According to DFT-r2SCAN, a dilute Cu dopant in ErMnNi₄ [F4̄3m] (remark: it replaces Ni; with a chemical potential of -0.27 eV for the replaced atom) has a heat of solution from its element of -0.05 eV.
At the DFT-r2SCAN level, a dilute B solute on Si's site in alpha-MoSi2 [I4/mmm] (remark: with a chemical potential of -0.55 eV for the replaced atom) shows a heat of solution from its element of 1.14 eV.
According to DFT-r2SCAN, a dilute Rh dopant in Ti₇NbN₈ [Fm3̄m] (remark: it replaces Nb; with a chemical potential of -1.65 eV for the replaced atom) has a heat of solution from its element of 2.45 eV.
According to DFT-r2SCAN, a dilute Ga dopant in Y₃Pd₂Si₃ [Cmcm] (remark: it replaces Si; with a chemical potential of -1.31 eV for the replaced atom) has a heat of solution from its element of -1.04 eV.
At the DFT-r2SCAN level, a dilute Cu solute in TiW3 [Fm-3m] (remark: it replaces W; with a chemical potential of -0.11 eV for the replaced atom) shows a heat of solution from its element of 0.64 eV.
According to DFT-r2SCAN, a dilute Si dopant in Ti₃AlC₄ [Pm3̄m] (remark: it replaces Al; with a chemical potential of -0.39 eV for the replaced atom) has a heat of solution from its element of -0.10 eV.
At the DFT-r2SCAN level, a dilute boron-on-silicon substitution in TiGeSi [C2/c] (remark: with a chemical potential of -0.27 eV for the replaced atom) shows a heat of solution from its element of 1.62 eV.
At the DFT-r2SCAN level, a dilute Mn solute in Fe2AlB2 [Cmmm] (remark: it replaces Fe; with a chemical potential of -0.69 eV for the replaced atom) shows a heat of solution from its element of -0.73 eV.
At the DFT-r2SCAN level, a dilute Bi dopant in HfRh [Pm3̄m] (remark: it replaces Hf; with a chemical potential of -0.45 eV for the replaced atom) shows a heat of solution from its element of 0.80 eV.
According to r2SCAN+rVV10, a dilute Pt dopant in In₃Te₄ [R3̄m] (remark: it replaces In; with a chemical potential of -0.52 eV for the replaced atom) has a heat of solution from its element of -0.12 eV.
At the DFT-r2SCAN level, a dilute Co dopant in calcium iridate [Cmcm] (remark: it replaces Ir; with a chemical potential of -0.12 eV for the replaced atom) shows a heat of solution from its element of -0.86 eV.
According to DFT-r2SCAN, a dilute Nb dopant in HfTi₃N₄ [Pm3̄m] (remark: it replaces Hf; with a chemical potential of -2.08 eV for the replaced atom) has a heat of solution from its element of -0.86 eV.
According to DFT-r2SCAN, a dilute La dopant in SrPdIn₂ [Cmcm] (remark: it replaces Sr; with a chemical potential of -1.25 eV for the replaced atom) has a heat of solution from its element of -1.53 eV.
According to DFT-r2SCAN, a dilute In dopant in nickel monosilicide [Pmmn] (remark: it replaces Si; with a chemical potential of -0.16 eV for the replaced atom) has a heat of solution from its element of 1.40 eV.
According to DFT-r2SCAN, a dilute Co dopant in Tm₆Cu₁₆Al₇ [Fm3̄m] (remark: it replaces Cu; with a chemical potential of -0.22 eV for the replaced atom) has a heat of solution from its element of 0.05 eV.
According to DFT-r2SCAN, a dilute Si solute in Sr2CuMnO3S [P4/nmm] (remark: it replaces Mn; with a chemical potential of -2.03 eV for the replaced atom) has a heat of solution from its element of -4.25 eV.